Calculations on Si-O bond cleavage in Si(OH)3-OH by H3PO4 in aqueous solution (no extra explicit waters, [etchant] = 1 mol/L, alternative (non-lowest) associative route) with ωB97M-V/C-PCM//B3LYP-D4 (remark: this method missed its lab check) yield an effective activation Gibbs energy at 25 °C (maximum rise above the lowest preceding minimum, reactants included) of 60.0 kJ/mol. With r2SCAN-D4/SMD//B3LYP-D4, we obtain for the aqueous cleavage of the Ge-O bond of Ge(OH)3-OSiH3 (a cluster model of SiGe's oxide) by H3PO4 (6 further explicit waters, etchant at 1 mol/L, associative path) (remark: this method missed its lab check) an effective activation Gibbs energy at 25 °C (maximum rise above the lowest preceding minimum, reactants included) of 43.4 kJ/mol and a log10(k_Eyring/s⁻¹) per bond at 25 °C with 1 mol/L etchant of 5.2. Calculations on the aqueous oxidation of the Si-C bond of Si(OH)F2-CH2SiH3 (a cluster model of SiC or SiCO) by H2O2 with F⁻ (3 further explicit waters, etchant at 1 mol/L, its parts already together, an alternative to the lowest path found, multistep oxidation) with ωB97M-V/C-PCM//B3LYP-D4 (remark: this method missed its lab check; probably too high, as this functional overestimates saddles with a long O-O bond) yield an effective activation Gibbs energy at 25 °C (maximum rise above the lowest preceding minimum, reactants included) of 126.7 kJ/mol. Calculations on the cleavage of the Sn–O bond by aqueous F⁻ in the SnF3-OSn(OH)3 cluster model of SnO2 (3 additional explicit water molecules, 1 M etchant, pathway in which the metal first binds the incoming group) with ωB97M-V/SMD//B3LYP-D4 (remark: this method missed its lab check; rough, as its top isn't a saddle; the metal has fewer neighbors than in many solids, so may react far more easily than its film; the metal may hold too few waters; ωB97M-V's barriers on metals are below measured ones; forms with a further bridge, which can be much lower, were left out) yield an effective activation Gibbs energy at 25 °C (maximum rise above the lowest preceding minimum, reactants included) of 79.5 kJ/mol and a log10(k_Eyring/s⁻¹) per bond at 25 °C with 1 mol/L etchant of -1.1. With LC-ωPBE-D3(BJ)/SMD//B3LYP-D4, we obtain for Si–Ge bond oxidation by aqueous H2O2/HF in the SiH3-GeH3 cluster model of SiGe (3 additional explicit solvent waters, etchant standard state 1 mol/L, etchant pieces together from the start, non-lowest alternative, single-step oxidation) (remark: this method missed its lab check; ωB97M-V's barriers for Ge and SiGe are far above those from measured etch rates) an effective activation Gibbs energy at 25 °C (maximum rise above the lowest preceding minimum, reactants included) of 155.2 kJ/mol. Calculations on the reaction in water in which H2O2 oxidizes the Si–H bond of SiH(SiH3)2–H (a molecular model of silicon) ([etchant] = 1 mol/L, no additional explicit waters, single-step oxidation) with ωB97M-V/C-PCM//B3LYP-D4 (remark: this method missed its lab check) yield an effective activation Gibbs energy at 25 °C (maximum rise above the lowest preceding minimum, reactants included) of 176.6 kJ/mol and a log10(k_Eyring/s⁻¹) per bond at 25 °C with 1 mol/L etchant of -18.1. With LC-ωPBE-D3(BJ)/SMD//B3LYP-D4, we obtain for the cleavage of the Si–H bond in Si(SiH3)F2-H (Si cluster model) by aqueous NH2O⁻ (3 additional explicit H₂O, etchant at 1 mol L⁻¹, alternative pathway (associative) rather than the lowest found) (remark: this method missed its lab check; rough, as a constrained structure stands in for a saddle) an effective activation Gibbs energy at 25 °C (maximum rise above the lowest preceding minimum, reactants included) of 58.0 kJ/mol. Calculations on neutral aqueous hydrolysis of Zr(OH)3–OZr(OH)3 (a cluster mimicking ZrO2) at the Zr–O bond (cluster-continuum, 1 added explicit waters, pure H2O, hydrolysis path) with ωB97M-V/SMD//B3LYP-D4 (remark: this method missed its lab check; the metal has fewer neighbors than in many solids, so may react far more easily than its film; the metal may hold too few waters; ωB97M-V's barriers on metals are below measured ones; forms with a further bridge, which can be much lower, were left out) yield an effective activation Gibbs energy at 25 °C (maximum rise above the lowest preceding minimum, reactants included) of 50.1 kJ/mol and a base-10 logarithm of the per-bond Eyring rate (s⁻¹) in neat water at 25 °C of 4.0. With r2SCAN-D4/SMD//B3LYP-D4, we obtain for the scission of the Si–Si bond in the Si native oxide model cluster SiH(OSiH3)2-SiH3 by aqueous OH⁻ (plus 3 explicit H2O, etchant conc. 1 M, proceeding associatively) (remark: this method missed its lab check) an effective activation Gibbs energy at 25 °C (maximum rise above the lowest preceding minimum, reactants included) of 31.1 kJ/mol and a log10(k_Eyring/s⁻¹) per bond at 25 °C with 1 mol/L etchant of 7.3. Calculations on the aqueous oxidation of the Si-H bond of SiF3-H by peracetic acid with HF (3 extra explicit water molecules, etchant 1 M with components pre-complexed, non-lowest alternative, multi-step oxidation) with ωB97M-V/SMD//B3LYP-D4 (remark: this method missed its lab check; probably too high, as this functional overestimates saddles with a long O-O bond) yield an effective activation Gibbs energy at 25 °C (maximum rise above the lowest preceding minimum, reactants included) of 79.8 kJ/mol. Calculations on the aqueous cleavage of the W-O bond of WO2(OH)-OWO2OH (a cluster model of WO3) by F⁻ (2 further explicit waters, etchant at 1 mol/L, a path on which the metal first binds the new group) with ωB97M-V/SMD//B3LYP-D4 (remark: this method missed its lab check; the metal has fewer neighbors than in many solids, so may react far more easily than its film; the metal may hold too few waters; ωB97M-V's barriers on metals are below measured ones; forms with a further bridge, which can be much lower, were left out) yield an effective activation Gibbs energy at 25 °C (maximum rise above the lowest preceding minimum, reactants included) of 37.4 kJ/mol and a log10(k_Eyring/s⁻¹) per bond at 25 °C with 1 mol/L etchant of 6.2. With ωB97M-V/SMD//B3LYP-D4, we obtain for aqueous cleavage of the Ge-O bond in Ge(GeH3)(OH)2-OGeH3 (cluster model of germanium's native oxide) by HF (3 additional explicit H₂O, etchant at 1 mol L⁻¹, alternative pathway (associative) rather than the lowest found) (remark: this method missed its lab check) an effective activation Gibbs energy at 25 °C (maximum rise above the lowest preceding minimum, reactants included) of 59.2 kJ/mol. Calculations on the cleavage of the Nb–O bond by H2O2 (O–O bond retained) in water for the NbO(OH)2-ONbO(OH)2 cluster model of Nb2O5 (1 M etchant, 3 extra explicit solvent waters, competing path to the lowest found, bond from metal to incoming group forms first) with r2SCAN-D4/SMD//B3LYP-D4 (remark: this method missed its lab check; the metal has fewer neighbors than in many solids, so may react far more easily than its film; the metal may hold too few waters; ωB97M-V's barriers on metals are below measured ones; forms with a further bridge, which can be much lower, were left out) yield an effective activation Gibbs energy at 25 °C (maximum rise above the lowest preceding minimum, reactants included) of 51.2 kJ/mol. Calculations on the wet chemical oxidation of the Si-Si bond in silicon (cluster model Si(SiH3)2F-SiH3) by aqueous ClO⁻ (stepwise oxidation mechanism, 3 additional explicit waters, etchant concentration 1 mol/L) with LC-ωPBE-D3(BJ)/SMD//B3LYP-D4 (remark: this method missed its lab check; rough, as its top isn't a saddle; only the oxidant's O transfer was searched, and its Cl transfer may be much faster) yield an effective activation Gibbs energy at 25 °C (maximum rise above the lowest preceding minimum, reactants included) of 57.5 kJ/mol and a log10(k_Eyring/s⁻¹) per bond at 25 °C with 1 mol/L etchant of 2.7. Calculations on the aqueous cleavage of the Si-O bond of SiF3-OGa(OH)2(H2O) (a cluster model of a silicate of Ga) by HF2⁻ (3 further explicit waters, etchant at 1 mol/L, associative path) with ωB97M-V/SMD//B3LYP-D4 (remark: this method missed its lab check; the metal has fewer neighbors than in many solids, so may react far more easily than its film; the metal may hold too few waters; forms with a further bridge, which can be much lower, were left out) yield an effective activation Gibbs energy at 25 °C (maximum rise above the lowest preceding minimum, reactants included) of 49.0 kJ/mol and a log10(k_Eyring/s⁻¹) per bond at 25 °C with 1 mol/L etchant of 4.2. With LC-ωPBE-D3(BJ)/SMD//B3LYP-D4, we obtain for the aqueous cleavage of the Sn-N bond of SnF3-NHSn(OH)3 (a cluster model of the oxidised surface of a nitride of Sn) by water (3 further explicit waters, in pure water, hydrolysis) (remark: this method missed its lab check; the metal has fewer neighbors than in many solids, so may react far more easily than its film; the metal may hold too few waters; ωB97M-V's barriers on metals are below measured ones; forms with a further bridge, which can be much lower, were left out) an effective activation Gibbs energy at 25 °C (maximum rise above the lowest preceding minimum, reactants included) of 91.5 kJ/mol and a base-10 logarithm of the per-bond Eyring rate (s⁻¹) in neat water at 25 °C of -3.2. With PBE0-D3(BJ)/SMD//B3LYP-D4, we obtain for aqueous cleavage of the Ge-O bond in Ge(GeH3)2(OH)-OGeH3 (cluster model of germanium's native oxide) by H3PO4 (plus 3 explicit H2O, etchant conc. 1 M, proceeding associatively) (remark: this method missed its lab check) an effective activation Gibbs energy at 25 °C (maximum rise above the lowest preceding minimum, reactants included) of 39.7 kJ/mol and a log10(k_Eyring/s⁻¹) per bond at 25 °C with 1 mol/L etchant of 5.8. Calculations on the aqueous oxidation of the Si-Sb bond of Si(OH)3-SbH2 (a cluster model of antimony-doped silicon) by H2O2 (stepwise oxidation mechanism, 3 additional explicit waters, etchant concentration 1 mol/L) with ωB97M-V/SMD//B3LYP-D4 (remark: this method missed its lab check) yield an effective activation Gibbs energy at 25 °C (maximum rise above the lowest preceding minimum, reactants included) of 102.0 kJ/mol, a log10(k_Eyring/s⁻¹) per bond at 25 °C with 1 mol/L etchant of -5.1 and a log10 k_Eyring (second order, per bond, k in L mol⁻¹ s⁻¹, dilute limit, 25 °C) of -5.1. With PBE0-D3(BJ)/SMD//B3LYP-D4, we obtain for the aqueous cleavage of the Hf-O bond of Hf(OH)3-OAl(OH)2(H2O) (a cluster model of doped or mixed HfO2) by OH⁻ (3 further explicit waters, etchant at 1 mol/L, hydrolysis) (remark: this method missed its lab check; the metal has fewer neighbors than in many solids, so may react far more easily than its film; the metal may hold too few waters; ωB97M-V's barriers on metals are below measured ones; forms with a further bridge, which can be much lower, were left out) an effective activation Gibbs energy at 25 °C (maximum rise above the lowest preceding minimum, reactants included) of 46.6 kJ/mol and a log10(k_Eyring/s⁻¹) per bond at 25 °C with 1 mol/L etchant of 4.6. Calculations on rupture of the Si–N bond of Si(CH3)(NH2)2-NHSiH3 (a molecular model of SiCN) in water on attack by HO2⁻ (whose O–O linkage stays intact) (3 additional explicit H₂O, etchant at 1 mol L⁻¹, alternative pathway (associative) rather than the lowest found) with PBE0-D3(BJ)/SMD//B3LYP-D4 (remark: this method missed its lab check; ωB97M-V's Si-N barriers are far below those from measured etch rates) yield an effective activation Gibbs energy at 25 °C (maximum rise above the lowest preceding minimum, reactants included) of 58.4 kJ/mol. Calculations on aqueous Si-Br hydrolysis on post-halogen-etch Si (Si(SiH3)3-Br cluster) with H3O⁺ as the acid (plus 2 explicit H2O, etchant conc. 1 M, proceeding associatively) with ωB97M-V/SMD//B3LYP-D4 (remark: this method missed its lab check; rough, as its top isn't a saddle; probably too high, as the hydronium must stay beside the bond) yield an effective activation Gibbs energy at 25 °C (maximum rise above the lowest preceding minimum, reactants included) of 75.9 kJ/mol, a log10(k_Eyring/s⁻¹) per bond at 25 °C with 1 mol/L etchant of -0.5 and a log10 k_Eyring (second order, per bond, k in L mol⁻¹ s⁻¹, dilute limit, 25 °C) of -0.5. Calculations on the aqueous cleavage of the Ge-Ge bond of GeH2-Ge on an edge of a ten-atom cage cut from germanium and capped with H, as on a (100) face (a cluster model of germanium) by water (direct mechanism in pure water, no adduct, 3 extra explicit H2O) with PBE0-D3(BJ)/SMD//B3LYP-D4 (remark: this method missed its lab check; rough, as its top isn't a saddle; ωB97M-V's barriers for Ge and SiGe are far above those from measured etch rates) yield an effective activation Gibbs energy at 25 °C (maximum rise above the lowest preceding minimum, reactants included) of 165.2 kJ/mol and a base-10 logarithm of the per-bond Eyring rate (s⁻¹) in neat water at 25 °C of -16.1. Calculations on the aqueous cleavage of the P-O bond of PO(OH)2-OPO(OH)2 (a cluster model of phosphosilicate glass) by H3PO4 (3 further explicit waters, etchant at 1 mol/L, an alternative to the lowest path found, associative path) with r2SCAN-D4/SMD//B3LYP-D4 (remark: this method missed its lab check) yield an effective activation Gibbs energy at 25 °C (maximum rise above the lowest preceding minimum, reactants included) of 113.4 kJ/mol. With r2SCAN-D4/SMD//B3LYP-D4, we obtain for the aqueous cleavage of the Si-Si bond of SiH3-SiH3 (a cluster model of silicon) by NH3 (3 further explicit waters, etchant at 1 mol/L, an alternative to the lowest path found, direct path with no adduct) (remark: this method missed its lab check; rough, as a constrained structure stands in for a saddle) an effective activation Gibbs energy at 25 °C (maximum rise above the lowest preceding minimum, reactants included) of 148.6 kJ/mol. With ωB97M-V/C-PCM//B3LYP-D4, we obtain for the scission of the Si–Si bond in the Si native oxide model cluster SiH(OSiH3)(SiH3)-SiH3 by aqueous HF2⁻ (plus 3 explicit H2O, etchant conc. 1 M, proceeding associatively) (remark: this method missed its lab check) an effective activation Gibbs energy at 25 °C (maximum rise above the lowest preceding minimum, reactants included) of 69.3 kJ/mol and a log10(k_Eyring/s⁻¹) per bond at 25 °C with 1 mol/L etchant of 0.7. With ωB97M-V/SMD//B3LYP-D4, we obtain for the joint attack of HF and H3O⁺ on SiF3-OHf(OH)3 (a cluster representing hafnium silicate) that breaks the Si–O bond in water (with 3 extra waters treated explicitly, 1 mol L⁻¹ preassembled etchant, via an associative path other than the lowest path identified) (remark: this method missed its lab check; the metal has fewer neighbors than in many solids, so may react far more easily than its film; the metal may hold too few waters; forms with a further bridge, which can be much lower, were left out) an effective activation Gibbs energy at 25 °C (maximum rise above the lowest preceding minimum, reactants included) of 38.0 kJ/mol. With LC-ωPBE-D3(BJ)/SMD//B3LYP-D4, we obtain for aqueous-phase Zn–O bond scission by HBr in the Zn(OH)(H2O)2–OZn(OH)(H2O)2 cluster model of In-, Ga-, Zn- or Sn-based oxides (IGZO, ITO, etc.) (+3 explicit H2O, 1 M etchant in already associated form, alternative to the lowest route found, entering ligand binds the metal first) (remark: this method missed its lab check; rough, as a constrained structure stands in for a saddle; the metal has fewer neighbors than in many solids, so may react far more easily than its film; the metal may hold too few waters; ωB97M-V's barriers on metals are below measured ones; forms with a further bridge, which can be much lower, were left out) an effective activation Gibbs energy at 25 °C (maximum rise above the lowest preceding minimum, reactants included) of 50.1 kJ/mol. With ωB97M-V/C-PCM//B3LYP-D4, we obtain for the aqueous oxidation of the Ge-Ge bond of GeH2(OH)-GeH3 (a cluster model of germanium) by peracetic acid with HF (3 further explicit waters, etchant at 1 mol/L, its parts already together, multistep oxidation) (remark: this method missed its lab check; probably too high, as this functional overestimates saddles with a long O-O bond; ωB97M-V's barriers for Ge and SiGe are far above those from measured etch rates) an effective activation Gibbs energy at 25 °C (maximum rise above the lowest preceding minimum, reactants included) of 109.6 kJ/mol and a decadic logarithm of the Eyring–Polanyi rate per bond in s⁻¹ at 25 °C with the pre-formed etchant complex at 1 mol dm⁻³ of -6.4. With PBE0-D3(BJ)/SMD//B3LYP-D4, we obtain for the aqueous oxidation of the Si-Si bond of SiH2-SiH2 in the ring SiH2(SiH2)4 (a cluster model of amorphous silicon) by peracetic acid (1 M etchant plus 3 more explicit water molecules, one-step oxidation channel, not the lowest channel identified) (remark: this method missed its lab check) an effective activation Gibbs energy at 25 °C (maximum rise above the lowest preceding minimum, reactants included) of 97.3 kJ/mol. With r2SCAN-D4/SMD//B3LYP-D4, we obtain for the aqueous cleavage of the Si-O bond of Si(SiH3)3-OH (a cluster model of silicon) by OH⁻ (plus 3 explicit H2O, etchant conc. 1 M, proceeding associatively) (remark: this method missed its lab check) an effective activation Gibbs energy at 25 °C (maximum rise above the lowest preceding minimum, reactants included) of 57.2 kJ/mol and a log10(k_Eyring/s⁻¹) per bond at 25 °C with 1 mol/L etchant of 2.8. Calculations on aqueous Ge-O scission with HF as the etching species (Ge(OH)3-OGe(OH)3 cluster for GeO2) (plus 2 explicit H2O, etchant conc. 1 M, proceeding associatively) with r2SCAN-D4/SMD//B3LYP-D4 (remark: this method missed its lab check) yield an effective activation Gibbs energy at 25 °C (maximum rise above the lowest preceding minimum, reactants included) of 27.9 kJ/mol and a log10(k_Eyring/s⁻¹) per bond at 25 °C with 1 mol/L etchant of 7.9. Calculations on the aqueous reaction In(OH)2(H2O)-OSi(OH)3 + HCl (In–O cleavage, In silicate cluster model) (+3 explicit H2O, 1 M etchant in already associated form, alternative to the lowest route found, entering ligand binds the metal first) with ωB97M-V/C-PCM//B3LYP-D4 (remark: this method missed its lab check; the metal has fewer neighbors than in many solids, so may react far more easily than its film; the metal may hold too few waters; ωB97M-V's barriers on metals are below measured ones; forms with a further bridge, which can be much lower, were left out) yield an effective activation Gibbs energy at 25 °C (maximum rise above the lowest preceding minimum, reactants included) of 35.5 kJ/mol.